Computed values

compound	system	method	remark	result
chlorine-doped γ-InSe, R3m, with Cl substituting for 3.12% of the Se atoms (5.3×10²⁰ /cm³)	bulk layered solid, neutral supercell doping, In-bonded site (3 neighbors) in the +z half of its layer, frozen undoped r2SCAN+rVV10 lattice, scalar-relativistic (no SOC)	TASK on r2SCAN+rVV10 geometries	the same calculation in HSE06 missed its lab check	theoretical change in the band gap on doping (between the host-like band edges) -0.043 eV
monoclinic (P21/c) Hf0.5Zr0.5O2 with Y on 12.5% of cation sites and F on 6.25% of anion sites	σ = 0, single SQS configuration, Hf14Zr14Y4O60F4	r2SCAN+rVV10	-	mean Born effective charge of Y 3.93 e; mean Born effective charge of Hf 5.12 e; mean Born effective charge of Zr 5.17 e; mean Born effective charge of O -2.56 e; mean Born effective charge of F -1.51 e
CoCl2(10-14) slab with one more CoCl2 unit	reaction Co(OCH3)* + Cl* → CoCl(OCH3)(g) at the added Co atom (originally bonded to 4 Cl), periodic surface cell, 1.49 nm² in area	RPBE//r2SCAN+rVV10	not checked against measurements; its electronic state is in doubt	desorption energy of the etch product 0.35 eV
interstitial H near the interface of HfO2 on Ge(001)	2.3 Å into the Ge from interface 2, the lower (001) face of Ge against HfO2, bonded to 2 Ge at charge +1, bonded to 1 Ge at charge -1, Fermi level at the VBM of Ge, against H2 molecules	HSE06	one site in one model; not checked against measurements	formation energy (charge +1) 1.13 eV; formation energy (charge 0) 1.56 eV
perovskite SrTiO3 with 1 Bi for Sr and 1 Na for Sr in 8 formula units	lowest arrangement found, stress-free, space group Pmm2, pseudocubic axes a ≤ b ≤ c	LDA	the same calculation in PBEsol on the r2SCAN+rVV10 structure missed its lab check; functionals give different space groups	optical permittivity along a 6.63; optical permittivity along b 6.41; optical permittivity along c 6.06
hydroxylated hexagonal La2O3(0001) (10.0 OH nm⁻²)	reaction O-AlMe2* + H2O → O-AlMe(OH)* + CH4 (co-reactant's ligand exchange; following O-H* + AlMe3 → O-AlMe2* + CH4; the grafted Al is bonded to one O and one OH of the surface), slab model with a 1.20 nm² lateral cell	transition-state theory on RPBE//r2SCAN+rVV10	r2SCAN+rVV10 missed its lab check on barriers; a higher saddle may lie on the way; the barrier may be largely the molecule's release from another site	log10 of the rate constant of crossing the barrier in s⁻¹ (from the adsorbed state, 400 °C) 4.6
wurtzite ZnO with Sn on 2.08% of the cation sites and compensating vacancies on 2.08% of the cation sites	stress-free, one quasi-random Zn46SnO48 cell, uniform polarization reversal through the layered hexagonal structure	r2SCAN+rVV10	-	volume per cation site (at the transition state) 22.53 Å³; c/a ratio (at the transition state) 1.312; theoretical band gap (at the transition state) 1.42 eV
amorphous In-Ga oxide (In:Ga = 1:1)	O atom (bonded to 2 In and 1 Ga; 3.29 Å from the defect) at an O vacancy holding one H (charge +1; as H on metal; the missing O was bonded to 3 In and 1 Ga; nearest metals Ga at 1.9 Å, In at 2.3 Å, In at 2.6 Å, In at 2.7 Å and Ga at 3.6 Å)	LAK on r2SCAN geometries	such values missed their lab check; a learned potential made the glass	quadrupole coupling C_Q of ¹⁷O 1.61 MHz
amorphous phase of In-Ga-Zn-O with 1:1:4 cation stoichiometry	nearest metal to an H on metal at an O vacancy holding one H (charge -1; with two electrons trapped on metals)	LAK on r2SCAN geometries	such values missed their lab check; a learned potential made the glass; most sites may ionize in a larger cell; some sites include a lasting rearrangement of the glass; most sites are probably less stable than at charge +1	size of the quadrupole coupling C_Q of ⁶⁷Zn (mean over 16 sites where that is Zn) 23.0 MHz; size of the quadrupole coupling C_Q of ⁶⁷Zn (lowest of 16 sites where that is Zn) 6.9 MHz; size of the quadrupole coupling C_Q of ⁶⁷Zn (highest of 16 sites where that is Zn) 51.0 MHz; scatter (1σ) of the size of the quadrupole coupling C_Q of ⁶⁷Zn (over 16 sites where that is Zn) 10.6 MHz; size of the quadrupole coupling C_Q of ⁶⁷Zn (mean over the 3 sites where it's bonded to 2 O and 1 H) 36.3 MHz; size of the quadrupole coupling C_Q of ⁶⁷Zn (mean over the 12 sites where it's bonded to 3 O and 1 H) 20.2 MHz
gas-phase reaction CF2C(OH)CHC(CF3)OH → CF2CCHC(CF3)O + H2O	-	r2SCAN+rVV10//PBE0-D3(BJ)	not checked against measurements	reaction enthalpy at 298 K 129.9 kJ/mol
(CH3)2NNH2 on acac-precovered Rh(111) (1.9 acac/nm²)	1.57 nm² cell, acac: acetylacetonate	rev-vdW-DF2	this method missed its lab check on clean surfaces; the clean surface's cell may differ in width	change in adsorption energy from the clean surface (positive if weaker) -0.07 eV
hydroxylated rutile SnO2(110) with terminal OH at 4.7 nm⁻² and bridging OH at 4.7 nm⁻²	reaction O-H* + Sn(hmds)2 → O-Sn(hmds)* + SiMe3(NHSiMe3) (first ligand exchange; hmds = bis(trimethylsilyl)amido), slab model with a 1.29 nm² lateral cell	r2SCAN+rVV10	not checked against measurements; other bonds change too; sensitive to the slab's thickness	reaction energy (from the separated reactants to the separated products) -0.87 eV; reaction energy (from the separated reactants to the adsorbed products, before desorption) -1.74 eV; desorption energy of the gaseous product 0.86 eV